- (2×1)-reconstructed diamond(100), dimer atoms each terminated by one H, etch step (*C)2(*CH)CH + HCl(g) → (*C)2CHCl + *CH2 (HCl breaking the C-C dimer bond), 1.01 nm² cell: r²SCAN+rVV10 (remark: charges from the smooth valence density) total Bader charge of the gas-derived atoms in the adsorbed product state -0.30 e